Q: What does DFT-PBEsol give for Mg4ZrN4 (#215) (+1.5% biaxial strain parallel to (001))?
A: The hole effective mass (harmonic mean over directions) is 1.218 m₀.

Q: What does DFT-PBEsol give for Ga4Al2SbPAs4 (#5)?
A: The hole effective mass (harmonic mean over directions) is 0.125 m₀.